First-principles data

Calculations on the recoil ejection of O from the surface of fluorinated wurtzite ZnO(0001), with 5.6 bridging F per nm² (O atom 1.69 Å below the topmost atom, with 4 O-Zn bonds to the surface, 8.959 eV recoil along the outward surface normal, 1.08 nm² cell, 0 K, single trajectory) with r2SCAN molecular dynamics yield an upward displacement of the O atom at 58.63 fs of 3.54 Å and an upward displacement of the O atom at 76.62 fs of 4.06 Å.
Calculations on the recoil ejection of O from the surface of bare rutile TiO2(110) (outermost O atom with 2 O-Ti bonds to the surface, 8.89 eV recoil along the outward surface normal, 1.15 nm² cell, 0 K, single trajectory) with r2SCAN molecular dynamics yield an upward displacement of the O atom at 5.4 fs of 0.54 Å, an upward displacement of the O atom at 12.06 fs of 1.06 Å, an upward displacement of the O atom at 21.29 fs of 1.59 Å, an upward displacement of the O atom at 31.62 fs of 2.02 Å and an upward displacement of the O atom at 48.28 fs of 2.54 Å.